Computed values

Calculations on the band of the O-C stretch of CH3 bonded to O (the 3rd highest in wavenumber of 3 such; one mode per cell) at the reacting site after the step O-H* + Hf(OMe)4 → O-Hf(OMe)3* + MeOH on hydroxylated α-cristobalite SiO₂(101) (single silanols, 4.9 OH/nm²) (1.6 nm² supercell) with DFT-PBEsol (remark: the product may have lower forms) yield an average length of the stretching bonds of 1.422 Å.